First-principles data

At the r2SCAN level, CdCu$_4$Er (F$\bar{4}$3m) shows a compression modulus of 118 GPa.